According to r2SCAN+rVV10, a bilayer of WSSe (Se-W-S from the bottom) on MoSSe (S-Mo-Se from the bottom) sliding from AbA BaB to AbA CbC stacking (sites lettered from the bottom, anions in capitals, strained to a common lattice) (remark: not checked against measurements) has a half the magnitude of the change in 2D out-of-plane polarization on switching of 0.015 pC/m, an interlayer binding energy E_b (AbA BaB stacking) of 22.02 meV Å⁻², a barrier height ΔE for sliding out of the AbA BaB registry of 26.93 meV per unit cell, a sliding barrier per unit area E_b/A from AbA BaB stacking of 2.969 meV Å⁻², an energy barrier for sliding out of the AbA CbC configuration of 2.22 meV per unit cell and a maximum interlayer shear stress for sliding out of AbA BaB stacking of 603 MPa.